First-principles data

GGA-PBE run on CaCdZn4O6 (space group Cm) (remark: doubtful) finished: mh* (harmonic average over directions) = 0.654 mₑ
GGA-PBE run on HfMoNb2Si4 (space group Pmmm), under an applied pressure of 20 GPa finished: DOS near EF (about ±0.2 eV) = 0.510 states/eV per atom
GGA-PBE run on ZrHfN2 (space group P4/mmm) finished: θD from elastic constants = 556.6 K
GGA-PBE run on Mo2SSe3, two-dimensional structure, +2% uniaxial strain along the shortest lattice vector (remark: doubtful) finished: IP = 5.3 eV
PET-OMAD-S (machine-learned potential) run on Au3La (space group P4/mmm) finished: elastic stiffness coefficient c11 = 107.9 GPa, elastic stiffness coefficient c12 = 123.0 GPa, elastic stiffness coefficient c13 = 125.0 GPa, elastic stiffness coefficient c33 = 149.9 GPa, elastic stiffness coefficient c44 = 18.47 GPa
r²SCAN run on MgCd2ZnS4 (space group P3m1) finished: mh* (harmonic average over directions) = 0.526 mₑ
GGA-PBEsol run on Zr3TiN4 (space group R-3m), (0001) biaxial strain, ε∥ = -3%, ε⊥ = 0 finished: average nearest-neighbor distance ⟨dNN⟩ = 2.178 Å, shortest center-to-vertex distance in the Zr coordination polyhedron = 2.217 Å, largest Zr–ligand distance in the first coordination shell = 2.222 Å
GGA-PBE run on HgZnSSe (space group R3m), under biaxial strain of +1% in the (0001) plane finished: lowest zone-centre optic mode frequency (negative when imaginary) = 34.86 cm^-1
GGA-PBEsol run on LaSbSc2O6 (space group R32), under an applied pressure of 4 GPa finished: electron band mass = 0.43 mₑ
GGA-PBE run on LaNi2PbSi (space group I4mm) finished: heat of formation = -0.5 eV atom⁻¹
r²SCAN run on Sc5Al2As7 (space group C2/m) finished: mean bond length between the As site and its 6 nearest neighbours = 2.718 Å
GGA-PBEsol run on GaAl2B2N5 (space group Cm), +1% axial strain in the [001] direction finished: volume per atom = 9 Å^3/atom